First-principles data

NaMgCuF6 [P312], (11-20) surface, 10.3 Å film by mBEEF (remark: doubtful: the run may have ended in a false, metastable or unconverged electronic or spin state) -> magnetic moment 0.11 μB per atom
GdDyV2O8 [I-4m2] by DFT-PBEsol -> magnetic moment 1.00 μB per atom
RhNi4 [I4/m] by optB88-vdW -> magnetic moment 0.64 μB per atom
Ir2NiO6 [P42/mnm] by DFT-PBEsol -> magnetic moment 0.15 μB per atom